DFT results

Within DFT-PBEsol, a neutral Te monovacancy (next to 3 Hf) in a sheet of TiHf2Te6 (27 atoms/cell) is found to have a work function of 4.60 eV. rock-salt ThC(001) surface (thickness t = 13.2 Å) was studied in hybrid DFT (HSE06), where its work function equals 3.04 eV. The (10-11) surface of BaFe2H6 in P6/mmm (12.3 Å film) was studied in r²SCAN+rVV10, where its work function equals 3.56 eV. GaIn2Mg3Ca3(10-10) surface in P-62m (thickness t = 20.6 Å) was studied in DFT (LDA), where its work function equals 2.65 eV. ZnYMg(10-10) surface in P-62m (thickness t = 6.4 Å) was studied in DFT-PBEsol, where its work function equals 3.15 eV. The (101) surface of TiTa4Nb5 in P4/mmm (9.6 Å film) was studied in HSEsol+SOC, where its work function equals 3.72 eV. PdSrSb(11-20) surface in P6_3/mmc (thickness t = 4.5 Å) was studied in DFT (r2SCAN), where its work function equals 3.99 eV. VZrSb(001) surface in I4/mmm (thickness t = 14.3 Å) was studied in r²SCAN+D3(BJ)-ATM, where its work function equals 3.25 eV. The (001) surface of WMoIrAg in Pmma (9.8 Å film) was studied in hybrid DFT (HSE06), where its work function equals 4.14 eV. Pt3Zr2Si4(110) surface in Cmce (thickness t = 7.6 Å) was studied in DFT-PBEsol, where its work function equals 4.56 eV. Within PBEsol+D3, a (010) film of AuAg4Sn (about 9 Å thick (on the ordered crystal's own axes), with Sb for the outermost Sn) is found to have a work function of 4.50 eV. Within hybrid DFT (HSE06), AgCo4Se8(001) surface in F-43m (thickness t = 10.0 Å) is found to have a work function of 5.78 eV. Within DFT (r2SCAN), PdEuP(11-20) surface in P6_3/mmc (thickness t = 8.2 Å) is found to have a work function of 3.85 eV. A thin film exposing the (10-10) face of AlCrTaC (film thickness ~8 Å, plane indexed on the ordered lattice) was studied in hybrid DFT (HSE06) (remark: doubtful), where its work function equals 4.27 eV. AgZr2Sc2(110) surface in I4/mmm (thickness t = 4.5 Å) was studied in DFT-PBEsol, where its work function equals 3.58 eV. Within DFT (LDA), Al8Mo3(100) surface in C2/m (thickness t = 13.5 Å) is found to have a work function of 4.26 eV. A (110) film of Y3Zn2Ga (about 8 Å thick, with In for the outermost Ga) was studied in HSEsol, where its work function equals 3.85 eV. Within DFT-PBEsol, PtCoLa2Ge4(010) surface in Amm2 (thickness t = 8.6 Å) is found to have a work function of 3.74 eV. Within SOGGA, NiYLa2(110) surface in P4mm (thickness t = 9.8 Å) is found to have a work function of 2.81 eV. Within DFT (r2SCAN), a nanosheet of Bi2Te3-type In2Te3 (2-layer slab) is found to have a work function of 5.50 eV. A thin film exposing the (110) face of ZnRhHf2 (about 9 Å thick, with copper in place of the outermost rhodium) was studied in DFT-PBEsol, where its work function equals 4.27 eV. Within HSE12s, the (110) surface of Co2GaGe in Fm-3m (8.1 Å film) (remark: doubtful: the cells may be in different spin or electronic states, so their differences needn't come from the stated change) is found to have a work function of 4.08 eV. The (100) surface of NiAl2 in C2/m (6.4 Å film) was studied in DFT (LDA), where its work function equals 4.57 eV. Within DFT-PBEsol, Ag2Pd6B(111) surface in Fm-3m (thickness t = 18.5 Å) is found to have a work function of 5.06 eV. Within DFT-PBEsol, PdMoV2(110) surface in P4/mmm (thickness t = 8.7 Å) is found to have a work function of 4.70 eV. Within r²SCAN+SOC, PdPt2Ta(100) surface in Pmmn (thickness t = 13.6 Å) is found to have a work function of 5.01 eV. ZnZr4Sb(101) surface in P4/mcc (thickness t = 8.6 Å) was studied in DFT (r2SCAN), where its work function equals 3.61 eV. Within DFT (r2SCAN), NiCo2Nb(0001) surface in R-3m (thickness t = 6.2 Å) is found to have a work function of 4.95 eV. A thin film exposing the (110) face of PbPtHf (about 11 Å thick, with silicon in place of the outermost lead) was studied in hybrid DFT (HSE06) (remark: doubtful: this k-mesh is coarse for a metal), where its work function equals 4.00 eV. Within DFT-PBEsol, PtSnGe(110) surface in F-43m (thickness t = 11.0 Å) is found to have a work function of 4.63 eV. Within BLYP, Ag3Au(001) surface in Cmcm (thickness t = 4.7 Å) is found to have a work function of 4.49 eV. Zn3Zr2(100) surface in P4/mbm (thickness t = 12.9 Å) was studied in r²SCAN+D3(BJ)-ATM, where its work function equals 3.28 eV.